First-principles data

DFT-r2SCAN predicts that vacancy-mediated osmium diffusion in RhAl (space group Pm-3m) (substitutional on the Rh site, paired with V_Rh) has a QTAIM charge of Os in the ground-state configuration of -2.98 e, a local magnetic moment on Os in the most stable configuration of 0 Bohr magnetons, a ΔV_rel (ground state) of -4.0 Å3, a minimum Os-Al distance in the ground state of 2.56 Å and a minimum Os-Rh distance in the ground state of 2.99 Å.
DFT-r2SCAN gives silicon-site osmium in Ni2Si (space group Pnma) a partial charge on osmium from Bader analysis of -0.28 e, a local magnetic moment on Os of 0.65 Bohr magnetons, a relaxation volume of 6.1 Å3, a nearest Os–Ni separation of 2.41 Å and a nearest Os–Si separation of 2.67 Å.
DFT-r2SCAN gives interstitial Os in TaC (space group Fm-3m) a partial charge on osmium from Bader analysis of 0.00 e, a local magnetic moment on Os of 0 Bohr magnetons, a relaxation volume of 26.6 Å3, a nearest Os–C separation of 1.98 Å and a nearest Os–Ta separation of 2.24 Å.
DFT-r2SCAN predicts that Os on Au's site in AuAl2 (space group Fm-3m) has a partial charge on osmium from Bader analysis of -5.25 e, a local magnetic moment on Os of 0 Bohr magnetons, a relaxation volume of -0.8 Å3 and a nearest Os–Al separation of 2.51 Å.